PrRh2Ge2 in I4/mmm; r2SCAN meta-GGA; dω/dP of the highest-frequency phonon: 2.9 cm-1/GPa; Grüneisen parameter of the highest-frequency mode: 1.50; smallest Gruneisen parameter of phonon modes at 50 cm-1 and above: 1.2; incompressibility: 129 GPa